Simulation summary

r²SCAN gives brittle cleavage along a (0001) sheet of Ca solutes occupying Ru lattice sites in ruthenium metal [P63/mmc] (3.95 Ca atoms/nm² (1 per 4 primitive surface cells), charge-neutral supercell, cleaved between atomic layers 2.13 Å apart) a rigid separation energy (at a rigid opening of 2.2 Å) of 4.456 J/m² and a rigid separation energy (rigidly separated, far apart) of 4.946 J/m². ωB97M(2) with measured sublimation enthalpies gives the reaction Mo(N(CH3)2)4(g) + 8/3 AlH3(N(CH3)3)(g) → Mo(s) + 8/3 AlH2(N(CH3)2)(g) + 8/3 N(CH3)3(g) + HN(CH3)2(g) + 1/2 H2(g) + 1/6 N2(g) + 2/3 CH4(g) (remark: the same calculation in ωB97M-V missed its lab check) a reaction enthalpy at 298 K of -1.09 eV. r2SCAN ΔSCF on r2SCAN+rVV10 geometries gives a Cl atom (bonded to 3 Cu of the surface) of the adsorbed product of the step HfCl4 → HfCl3* + Cl* on bare Cu(111) (coverage 1.14 per nm²) (remark: not checked against measurements; the product may have lower forms) a core-level Cl 2p3/2 binding-energy shift (relative to Cl bonded to Hf in gaseous HfCl4, after adding the adsorbate-free surface's work function) of -2.97 eV, an initial-state part of the Cl 2p3/2 shift (relative to Cl bonded to Hf in gaseous HfCl4, after adding the adsorbate-free surface's work function) of 0.00 eV and a final-state (screening) part of the Cl 2p3/2 shift (relative to Cl bonded to Hf in gaseous HfCl4, after adding the adsorbate-free surface's work function) of -2.97 eV. PBE0-D3(BJ)/SMD//B3LYP-D4 gives the aqueous cleavage of the Ge-Ge bond of GeH3-GeH3 (a cluster model of germanium) by F⁻ (adduct-free direct pathway, 1 M etchant, 3 added explicit waters) (remark: this method missed its lab check; ωB97M-V's barriers for Ge and SiGe are far above those from measured etch rates) a Gibbs energy barrier at 25 °C (largest rise from the reactants or any minimum reached first) of 152.5 kJ/mol and a log10 of the Eyring rate per bond in s⁻¹ (25 °C, 1 mol/L of etchant) of -13.9. rev-vdW-DF2 gives gamma-molybdenum monocarbide (remark: not checked against measurements) a harmonic free energy of formation at 200 °C of -0.206 eV/atom, a harmonic free energy of formation at 300 °C of -0.203 eV/atom and a harmonic free energy of formation at 400 °C of -0.201 eV/atom. PBEsol gives w-ZnO ((0001) film, biaxial in-plane strain of +1%) (remark: not checked against measurements) a lattice constant a of 3.261 Å and a lattice constant c of 5.161 Å. HSE06 on r2SCAN geometries predicts that an O atom (bonded to 4 In at 2.09 to 2.28 Å) in amorphous-phase In2O3 (sample 4, generated by quenching, no defect introduced) (remark: such values missed their lab check; a learned potential made the glass) has a quadrupole coupling C_Q of ¹⁷O of -0.56 MHz. RPBE//rev-vdW-DF2 gives the fragmentation of adsorbed CHOH into CH and OH adspecies on Si-terminated t-MoSi2(112) (remark: not checked against measurements; the surface itself rearranges) a reaction energy (each species adsorbed separately) of -1.88 eV. r2SCAN with a full core hole gives an O atom (of a hydroxyl; neighbours Ga at 1.88 Å (which has 4 O), In at 2.18 Å (5 O); H at 0.988 Å; 0.99 Å from the defect) at interstitial H (charge +1; as a hydroxyl; nearest metals Ga at 2.3 Å, In at 2.8 Å, In at 2.9 Å, In at 3.2 Å and In at 3.3 Å) in underdense amorphous InGaZnO4 of density 5.53 g/cm³ (broadening = 1 eV, energy calibrated to expt. ZnO peak) (remark: not checked against measurements; a learned potential made the glass) a peak cross-section of the O K-edge absorption (1st of 4 peaks) of 0.84 Mb, a peak cross-section of the O K-edge absorption (2nd of 4 peaks) of 1.19 Mb, a peak cross-section of the O K-edge absorption (3rd of 4 peaks) of 1.25 Mb and a peak cross-section of the O K-edge absorption (4th of 4 peaks) of 0.83 Mb. PBEsol + Boltzmann transport with a constant mean free path gives Cs4Au7Sn2 [R-3m] (structure optimized with r2SCAN) (remark: the same calculation in r2SCAN missed its lab check; a component's sign depends on the scattering that is assumed) an ordinary weak-field Hall coefficient at 295 K (negative if electron-like) (field along a) of -0.188 ×10⁻¹⁰ m³/C, an ordinary weak-field Hall coefficient at 295 K (negative if electron-like) (field along c) of -36.5 ×10⁻¹⁰ m³/C and an ordinary weak-field Hall coefficient at 295 K (negative if electron-like) (averaged over directions) of -12.3 ×10⁻¹⁰ m³/C. LDA predicts that polar orthorhombic (Pca21) HfO2 with Al on 6.25% of the cation sites and F on 3.12% of the anion sites (stress-free, one quasi-random Hf30Al2O62F2 cell, uniform polarization reversal with oxygen crossing the cation planes, through Pbcm) (remark: not checked against measurements) has a switching barrier of 147.3 meV per formula unit, an energy of the reversed state relative to the start, with the dopants left in place of 6.0 meV per formula unit and a spontaneous polarization (half the charge switched along c) of 70.2 μC/cm². transition-state theory with Eckart tunneling on ωB97M-V//ωB97X-D3(BJ) gives the vapor-phase conversion of BCl3 and Al(C2H5)3 into BCl2CH2CH3 and Al(C2H5)2Cl by exchange of ligands (remark: not checked against measurements; overstated, as the saddle lies below the reactants) a log10 of the reaction probability per collision (100 °C, high-pressure limit) of -5.8, a log10 of the reaction probability per collision (200 °C, high-pressure limit) of -5.8, a log10 of the reaction probability per collision (300 °C, high-pressure limit) of -5.8 and a log10 of the reaction probability per collision (400 °C, high-pressure limit) of -5.7. HISS + transition-state theory with a kT/h prefactor predicts that Si_2O≡Si dangling bond near the interface in Si(001)/SiO2/HfO2 (0.6 Å into the Si from interface 1, the upper (001) face of Si against SiO2, total charge 0, reaction: Si-H + HCl → Si-Cl + H2) (remark: one path at one site in one model; not checked against measurements) has a log10 of the zero-point-corrected forward rate per second (at 125 °C) of -21.4 and a log10 of the zero-point-corrected forward rate per second (at 400 °C) of -7.1. ωB97M-V/C-PCM//B3LYP-D4 predicts that the transformation of H2O plus SiBr(SiH3)3 into HBr plus Si(OH)(SiH3)3 under aqueous conditions (1 mol dm⁻³ in pure water, undissociated forms, no explicit solvent) (remark: checked against only a few measurements) has a Gibbs energy of reaction at 25 °C of 20.0 kJ/mol. RPBE//rev-vdW-DF2 predicts that CH3CHCH3 adsorbed on W(110) (remark: the same calculation in rev-vdW-DF2 missed its lab check) has a formation energy (against CH4(g) and H2(g)) of 2.44 eV. r2SCAN on r2SCAN+rVV10 geometries predicts that an O atom (bonded to O of the surface; accepting 2 H bonds from O) of adsorbed atomic O on hydroxylated α-Al2O3(0001), with 15.3 bridging OH per nm² (coverage 0.73 per nm²) (remark: less sure, as electrons probably drifted into a level that the hole pulls down) has a Bader charge of O (with the core hole, counting its charge) of -0.24 e and an adsorbate's gain of Bader electrons with the core hole (which overstates the charge transfer) of 0.67. r²SCAN gives a Ga atom (bonded to 4 O; 3.06 Å from the defect) (the higher in shift of 2 such) at interstitial H (charge +1; as a hydroxyl; nearest metals Ga at 2.4 Å, Ga at 2.4 Å, Zn at 2.4 Å, Ga at 2.7 Å and Zn at 2.8 Å) in non-crystalline In–Ga–Zn oxide with [In]:[Ga]:[Zn] = 1:2:1 (remark: not checked against measurements; a learned potential made the glass; without the cell's charged background, about 0.2 eV higher per unit of positive charge; with the core hole its sign may differ) an initial-state Ga 1s binding-energy shift (relative to its element's mean in the defect-free film) of 0.08 eV and an initial-state Ga 1s binding-energy shift (relative to the same atom without the defect) of 0.17 eV. r²SCAN gives Al substituting for Sc at the coincidence interface of Al3Sc(111) with N-terminated WC-type TaN(0001) (substituting on the most compressed Sc site, one antisite atom per 0.87 nm², matched at 1:4 surface cells, rotated by 0°, TaN strained by -1.6% and -1.6%) (remark: not checked against measurements; an idealized interface, with no sites tried inside the TaN) a segregation energy from a substitutional site in bulk Al3Sc (negative if bound) of -1.06 eV. r²SCAN gives phosphorus on the zirconium site in ordered PbZr0.5Ti0.5O3 [R3m] (remark: this charge state isn't settled) a distance from the P atom to its nearest neighbour, O (charge +1) of 1.54 Å, a displacement of the P atom from the lattice site (charge +1) of 0.60 Å, a distance from the P atom to its nearest neighbour, O (charge -1) of 1.63 Å and a displacement of the P atom from the lattice site (charge -1) of 0.49 Å. r2SCAN+rVV10 gives a 3 ML film of WSe2 with layer sequence (AbA)(BcB)(CaC) (stacking listed bottom to top, anions in uppercase, symmetric dual-gate doping, electronic temperature 300 K, fixed atomic positions) (remark: not checked against measurements) a share of the carriers on layer 1 from the bottom with 0.3×10¹³ holes per cm² of 0.16, a share of the carriers on layer 2 from the bottom with 0.3×10¹³ holes per cm² of 0.57, a share of the carriers on layer 3 from the bottom with 0.3×10¹³ holes per cm² of 0.28, a share of the carriers on layer 1 from the bottom with 0.3×10¹³ electrons per cm² of 0.38, a share of the carriers on layer 2 from the bottom with 0.3×10¹³ electrons per cm² of 0.45 and a share of the carriers on layer 3 from the bottom with 0.3×10¹³ electrons per cm² of 0.17. transition-state theory on optB88-vdW//r2SCAN+rVV10 gives the reaction [C4H9S]* + MoCl5 → Cl* + [C4H9S]MoCl4 at a full inhibitor layer of butanethiol (bound by BuSH + OH* → C4H9S* + H2O; 5.7 per nm²), less one molecule per cell, on wurtzite CoO(0001) with 5.7 bridging OH per nm² (a model of cobalt's native oxide) (1.40 nm² cell, gas at 10 Pa) (remark: not checked against measurements; from a constrained structure, not a true saddle; in the adsorbed product the ligand only bridges to the surface; its electronic state is in doubt; other bonds change too; the top may be a constrained point on the way into the layer; this method nearly closes the oxide's gap; with estimated vibrations) a log10 of the reverse rate constant in s⁻¹ (400 °C) of 2.0. PBEsol on r2SCAN geometries gives W migration by the vacancy mechanism in TiSi2 [Fddd] (on Ti's site, paired with a vacancy of Ti, axes a < b < c) (remark: not checked against measurements) a solute-vacancy binding energy (positive if they attract) of 0.10 eV. a collision-limit estimate on CCSD(T)//PBE0-D3(BJ) predicts that the gas-phase reaction SiH3(OEt) → SiH3 + OEt (remark: not checked against measurements) has a log10 of an upper bound on the high-pressure rate constant in s⁻¹ (200 °C) of -32.1, a log10 of an upper bound on the high-pressure rate constant in s⁻¹ (300 °C) of -23.2 and a log10 of an upper bound on the high-pressure rate constant in s⁻¹ (400 °C) of -16.9. RPBE//r2SCAN+rVV10 predicts that the reaction Hf(CH3CN)* + CH3CN(g) → Hf(CH3CN)2* at a top Hf atom (originally bonded to 4 O and 3 Cl) on surface-chlorinated monoclinic HfO2(-111) (Cl coverage: 9.2 atoms/nm²) (1.31 nm² surface cell) (remark: not checked against measurements; a state may be metastable; includes the strain of a crowded layer; may include a rearrangement of the surface) has a reaction energy of the ligand's uptake of -0.44 eV.